{"compound": "reactant complex of the gas-phase ligand exchange Ni(tmeda)Cl2 + Al(CH3)3 → Ni(tmeda)(CH3)Cl + Al(CH3)2Cl", "system": "triplet; tmeda: tetramethylethylenediamine", "method": "r2SCAN-D4//ωB97X-D3(BJ) (ωB97X-V for some structures)", "remark": "not checked against measurements", "enthalpy at 298 K with respect to the infinitely separated reactants [kJ/mol]": -77.3}
{"compound": "product complex for the gas-phase ligand-exchange reaction Mo(CH3)F5 + Al(CH3)3 → Mo(CH3)2F4 + Al(CH3)2F", "system": "singlet", "method": "ωB97M-V//ωB97X-D3(BJ)", "remark": "not checked against measurements", "enthalpy at 298 K with respect to the infinitely separated reactants [kJ/mol]": -237.8}
{"compound": "an intermediate of the gas-phase protolysis MoOCl3 + N2H4 → MoO(NH2NH)Cl2 + HCl", "system": "doublet, whose only reacting bonds are the old H-N and the new Mo-N, off the path", "method": "PW6B95-D3(BJ)//ωB97X-D3(BJ)", "remark": "not checked against measurements", "enthalpy at 298 K with respect to the infinitely separated reactants [kJ/mol]": -29.2}
{"compound": "precursor complex of the gas-phase proton-transfer ligand exchange Cu(acac)2 + (CH3)3CNH2 → Cu((CH3)3CNH)(acac) + Hacac", "system": "doublet; Hacac: acetylacetone (enol), acac: acetylacetonate", "method": "r2SCAN-D4//ωB97X-D3(BJ)", "remark": "not checked against measurements", "enthalpy at 298 K with respect to the infinitely separated reactants [kJ/mol]": -49.8}